{"compound": "aluminium nitride", "system": "B_Al–Mg_Al pair, charge 0, spin 1/2, about Cs symmetry, nucleus: N with 4 Al at 1.88 to 1.89 Å, 2.9 Å from the atom with the most spin, mean of 2 alike", "method": "r2SCAN on HSE06 geometries", "remark": "in a test radical the isotropic part was over 25% off the all-electron value", "¹⁴N isotropic hyperfine coupling constant [MHz]": 4.55, "axial part b of the ¹⁴N hyperfine interaction (A∥ = a_iso + 2b) [MHz]": 2.54}
{"compound": "BN", "space_group": "F-43m", "system": "C on N's site next to a vacancy of N, charge -1, spin 1/2, about Cs symmetry, nucleus: N with 4 B at 1.53 to 1.58 Å, 4.01 Å from the atom with the most spin, mean of 2 alike", "method": "PBEsol on HSE06 geometries", "¹⁴N isotropic hyperfine coupling constant [MHz]": 9.71, "axial part b of the ¹⁴N hyperfine interaction (A∥ = a_iso + 2b) [MHz]": 1.02, "¹⁴N quadrupole coupling constant e²qQ/h [MHz]": 0.32, "spin-up minus spin-down electron count in the atom's Voronoi cell [electrons]": 0.019}